First-principles data

Task: estimate the SCAN result for In2Mg6Sr (P4/mmm).
Answer: ΔEf -0.23 eV/atom

Q: What does PBEsol give for LaY2HfO (P4/mmm)?
A: The ΔEf is -1.10 eV/atom.

Q: What does LDA give for As2Cu2Nb (P-3m1)?
A: The ΔEf is -0.09 eV/atom.

Task: estimate the r2SCAN result for AlF5Na2 (P4/mmm).
Answer: ΔEf -3.40 eV/atom